compound; symmetry; system; theory; remark; specific surface energy [J/m²]
Sc2Pd2Ag; P4/mbm; (100) surface, 11.0 Å film; DFT (PBEsol); -; 1.56
In5GaP6; C2; (100) surface, 6.2 Å film; HISS; doubtful: it includes the strain energy of another functional's geometry; 0.84
Li2PbGeS3Se; Cm; (010) surface, 13.8 Å film; DFT (PBEsol); -; 0.38
TaCo(010); Cmcm; 8.3 Å film; DFT (PBEsol); -; 3.00
IrF4(010); Fdd2; 16.7 Å film; r2SCAN meta-GGA; -; 0.68
Pd5Ni(110); P4/mmm; 3.8 Å film; EAM (force field); -; 1.68
W2Al(11-20); P-3m1; 6.6 Å film; DFT (PBEsol); -; 2.70
Li2S(11-20); P6_3/mmc; 7.8 Å film; LAK; doubtful: it includes the strain energy of another functional's geometry; 0.53
LaPtGa3(100); I4mm; 8.7 Å film; HSE06 hybrid DFT; doubtful: it includes the strain energy of another functional's geometry; 1.21
Au4Cu4Sn(001); I4/m; 4.3 Å film; DFT (PBEsol); -; 1.12
Nb5Cu(110); P4/mmm; 9.3 Å film; r²SCAN+SOC; doubtful: it includes the strain energy of another functional's geometry; 2.27
Sc3Pd2Al3Si(10-10); P-62m; 6.1 Å film; r2SCAN meta-GGA; -; 1.63